Computed values

Within r2SCAN on HSE06 geometries, a S atom occupying an O lattice site in baddeleyite (zirconia) (charge +3, spin 1/2, on the O site with 3 Zr at a mean 2.09 Å, about C1 symmetry, nucleus: O with 3 Zr at 2.06 to 2.17 Å, 2.54 Å from the atom with the most spin) (remark: this charge is never the stable one) is found to have an eQV_zz/h at the ¹⁷O nucleus of -1.16 MHz and a spin density integrated over the atom's Voronoi cell of 0.093 electrons.
The F-vacancy pair (F_O–V_O) in tetragonal hafnium silicate (HfSiO₄) (I4₁/amd) (charge -2, spin 1/2, about Cs symmetry, nucleus: O with 1 Si at 1.75 Å and 2 Hf at 2.08 to 2.20 Å, 3.91 Å from the atom with the most spin, mean of 2 alike) was studied in PBEsol on HSE06 geometries (remark: the sign means little, as η is near 1), where its eQV_zz/h at the ¹⁷O nucleus equals -2.81 MHz.
The Al-Si pair (Al_Hf–Si_Hf) in ordered Hf₀.₅Zr₀.₅O₂ (Pc) (polar orthorhombic phase, Hf and Zr in alternate (001) planes, charge 0, spin 1/2, about C1 symmetry, nucleus: O with 1 Al at 1.83 Å and 1 Zr at 2.15 Å, with the most spin) was studied in r2SCAN on HSE06 geometries (remark: a lower, rearranged state exists), where its eQV_zz/h at the ¹⁷O nucleus equals -10.6 MHz and its spin density integrated over the atom's Voronoi cell equals 0.656 electrons.
The Sc-W pair (Sc_Hf–W_Hf) in monoclinic hafnium oxide (P2₁/c) (charge +2, spin 1/2, about C1 symmetry, nucleus: O with 3 Hf at 2.03 to 2.16 Å, 2.75 Å from the atom with the most spin) was studied in r2SCAN on HSE06 geometries, where its eQV_zz/h at the ¹⁷O nucleus equals -1.54 MHz and its spin density integrated over the atom's Voronoi cell equals 0.081 electrons.